chalcopyrite BeCN2, carriers: holes
functional: full matrix elements in PBEsol, on HSE06's bands
hole mobility from full matrix elements: 980 cm²/(V s)

half-Heusler ScNiSb (F-43m), carriers: holes
functional: full matrix elements in PBEsol, on HSE06's bands
hole mobility from full matrix elements: 570 cm²/(V s)

LaS2Tl (R-3m), carriers: holes
functional: full matrix elements in PBEsol, on HSE06's bands
hole mobility from full matrix elements: 70 cm²/(V s)

N2S4O2 (P-1)
functional: full matrix elements in PBEsol, on HSE06's bands
hole mobility from full matrix elements: 1 cm²/(V s)

wurtzite MgTe (P63mc), carriers: holes
functional: full matrix elements in PBEsol, on HSE06's bands
hole mobility from full matrix elements: 28 cm²/(V s)

α-silver aluminate, carriers: holes
functional: full matrix elements in PBEsol, on HSE06's bands
remark: not converged
hole mobility from full matrix elements: 27 cm²/(V s)

Cd4TeSeS2 (I-42m)
functional: full matrix elements in PBEsol, on HSE06's bands
hole mobility from full matrix elements: 71 cm²/(V s)

AgCu2TaTe4 (P-42m), carriers: holes
functional: full matrix elements in PBEsol, on HSE06's bands
hole mobility from full matrix elements: 480 cm²/(V s)

InIrLiTa (F-43m), carriers: holes
functional: full matrix elements in PBEsol, on HSE06's bands
hole mobility from full matrix elements: 86 cm²/(V s)

SrZnOTe (P63mc), carriers: holes
functional: full matrix elements in PBEsol, on HSE06's bands
hole mobility from full matrix elements: 57 cm²/(V s)

AgAl3Sb2Te2 (P-4m2), carriers: holes
functional: full matrix elements in PBEsol, on HSE06's bands
hole mobility from full matrix elements: 410 cm²/(V s)

zinc silicon nitride (I-42d), carriers: holes
functional: full matrix elements in PBEsol, on HSE06's bands
hole mobility from full matrix elements: 48 cm²/(V s)